Within HSE, Ba2Sr2Au2O (space group I4/mmm) (remark: doubtful: it includes the strain energy of another functional's geometry) is found to have a mixing energy relative to Ba4Au2O and Sr4Au2O in the I4/mmm structure of 60.91 meV/atom.
BaSr3Au2O (space group Immm, #71) was studied in MACE-MPA-0 (machine-learned potential) (remark: doubtful: the cell and its end members may not have kept one structure), where its mixing energy relative to Ba4Au2O and Sr4Au2O in the I4/mmm structure equals 42.37 meV/atom.
Ba3SrAu2O (space group Immm, #71) was studied in MACE-MPA-0 (machine-learned potential) (remark: doubtful: the cell and its end members may not have kept one structure), where its mixing energy relative to Ba4Au2O and Sr4Au2O in the I4/mmm structure equals -20.48 meV/atom.